{"compound": "an extra C atom in amorphous Ta75Si25", "system": "mean over cells, without zero-point energy", "method": "r²SCAN", "remark": "not checked against measurements; the glass itself settled at a site, which makes this unsure; a most stable site has a host atom moved to another place, and a lower one may have been missed; a learned potential made the glass", "E_sol per atom at the most stable site, diamond reference [eV]": -1.79}
{"compound": "one additional B atom incorporated in an amorphous Al60Ti40 matrix", "system": "in one cell, at the most stable site, with nearby atoms Al 2.19, Al 2.22, Al 2.25, Al 2.32, Ti 2.35, Ti 2.41, Ti 2.44, Ti 2.64 Å away, without zero-point energy", "method": "PBEsol on rescaled r2SCAN geometries", "remark": "not checked against measurements; a learned potential made the glass", "E_s at the most stable site per atom (α-rhombohedral B reference) [eV]": -0.94}
{"compound": "an extra N atom in amorphous Ru70Ta30", "system": "mean over cells, without zero-point energy", "method": "r²SCAN", "remark": "not checked against measurements; the glass itself settled at a site, which makes this unsure; a most stable site has a host atom moved to another place, and a lower one may have been missed; a learned potential made the glass", "solution energy per atom at the most stable site relative to N2 gas [eV]": -1.14}
{"compound": "one additional S atom incorporated in an amorphous Ta2N matrix", "system": "averaged over supercells, no ZPE correction", "method": "PBEsol on rescaled r2SCAN geometries", "remark": "not checked against measurements; a most stable site has a host atom moved to another place, and a lower one may have been missed; a learned potential made the glass", "solution energy per atom at the most stable site relative to triplet S2 gas [eV]": -3.07}
{"compound": "an extra Ar atom in amorphous Ti37Al27C36", "system": "in one cell, at the most stable site, with nearby atoms Al 2.62, Ti 2.66, Ti 2.72, Ti 2.80, C 2.81, C 2.97, C 2.97 Å away, without zero-point energy", "method": "r²SCAN", "remark": "not checked against measurements; a site's energy may be too low, if the glass itself settled; a most stable site has a host atom moved to another place, and a lower one may have been missed; a learned potential made the glass", "solution energy at the most stable site per atom, from Ar gas [eV]": 3.30}
{"compound": "one additional Cl atom incorporated in an amorphous Ru70Ta30 matrix", "system": "averaged over supercells, no ZPE correction", "method": "r²SCAN", "remark": "not checked against measurements; a most stable site has a host atom moved to another place, and a lower one may have been missed; a learned potential made the glass", "solution energy per atom at the most stable site relative to Cl2 gas [eV]": 0.94}
{"compound": "one additional C atom incorporated in an amorphous TiSi matrix", "system": "one cell, ground-state site, nearest neighbors Ti at 2.06, 2.10, 2.13, 2.19, 2.19 and 2.21 Å, without ZPE correction", "method": "r²SCAN", "remark": "not checked against measurements; a site's energy may be too low, if the glass itself settled; a most stable site has a host atom moved to another place, and a lower one may have been missed; a learned potential made the glass", "E_sol per atom at the most stable site, diamond reference [eV]": -0.70}
{"compound": "one additional Cl atom incorporated in an amorphous Ru37Ta37N26 matrix", "system": "in one cell, at the most stable site, with nearby atoms Ru 2.40, Ta 2.47, Ru 2.55, Ta 2.76, Ta 2.86, Ta 3.07, Ta 3.13 Å away, without zero-point energy", "method": "r²SCAN", "remark": "not checked against measurements; a most stable site has a host atom moved to another place, and a lower one may have been missed; a learned potential made the glass", "solution energy per atom at the most stable site relative to Cl2 gas [eV]": 0.74}